DFT results

| formula | space group | case | method | remark | cleavage energy [J/m²] |
|---|---|---|---|---|---|
| Hf$_4$SnS$_{10}$ | C2/m | 2D slab, 1-layer-thick film | rev-vdW-DF2 | - | 0.31 |
| MgSn$_2$O$_3$ | Pmm2 | 2D slab, 2-layer slab | r2SCAN+D3(BJ) | - | 0.48 |
| Hf$_3$S$_5$Te | P31m | 2D slab, 4-layer slab | PET-OMat-S+D3(BJ) (machine-learned potential) | - | 0.40 |
| NbMo$_2$S$_2$Se$_4$ | Cm | 2D slab, 1-layer-thick film | rVV10 | - | 0.50 |
| SiSTe | P2$_1$/c | 2D slab, 1-layer-thick film | r2SCAN+D3(BJ) | - | 0.22 |
| YSiTe$_3$ | P$\bar{3}$1m | 2D slab, 1-layer-thick film | HSE06+D3 | - | 0.18 |
| Hf$_3$TaS$_2$Se$_6$ | P2/m | 2D slab, 1-layer-thick film | r2SCAN+D3(BJ) | - | 0.37 |
| NbWS3Se | Pm | sheet, 1 layer | optB88-vdW | - | 0.51 |
| HfS$_2$ | R$\bar{3}$m | 2D slab, 3-layer slab | r2SCAN+rVV10 | - | 0.28 |
| ZrTe$_3$ | P2$_1$/m | 2D slab, 2-layer slab | r2SCAN+D3(BJ) | doubtful | 0.37 |
| Zr$_2$TiSe$_3$Te$_3$ | Cm | 2D slab, 1-layer-thick film | r2SCAN+D3(BJ) | - | 0.36 |
| RhGaSe$_3$ | P2$_1$/m | 2D slab, 1-layer-thick film | HSE06+D3 | - | 0.24 |
| CoAsO$_4$ | C2/m | 2D slab, 1-layer-thick film | r2SCAN+D3(BJ) | - | 0.34 |
| NiPSe$_3$ | C2/m | 2D slab, 1-layer-thick film | r2SCAN+rVV10 | not the ground state | 0.29 |
| YInSe$_3$ | R3m | 2D slab, 2-layer slab | PET-MAD-S 1.6+D3(BJ) (machine-learned potential) | - | 0.49 |
| Lu$_2$PbCl$_2$ | R$\bar{3}$m | 2D slab, 3-layer slab | rVV10 | - | 0.29 |
| GaAlSe3 | C2/m | sheet, 2 layers | MACE-MPA-0+D3(BJ) (machine-learned potential) | - | 0.34 |
| NbS2 | P-6m2 | sheet, 1 layer | DFT (LDA) | - | 0.31 |
| ScAgP$_2$Se$_6$ | P$\bar{3}$1c | 2D slab, 4-layer slab | rVV10 | - | 0.37 |
| InGa$_2$Te$_3$ | Cm | 2D slab, 1-layer-thick film | r2SCAN+D3(BJ) | - | 0.25 |
| B2C8CuN8 | #12 | atomically thin sheet, 1 layer | r2SCAN+D3(BJ)-ATM | - | 0.38 |
| ordered ZrSe$_{0.5}$Te$_{1.5}$ | P$\bar{3}$m1 | 2D slab, 1-layer-thick film | r2SCAN+D3(BJ) | - | 0.36 |
| ZrTe$_2$ | P6$_3$mc | 2D slab, 3-layer slab | r2SCAN+D3(BJ) | - | 0.35 |
| 16H polytype of CdI2 | P63mc | sheet, 3 layers | r2SCAN+D3(BJ) | - | 0.20 |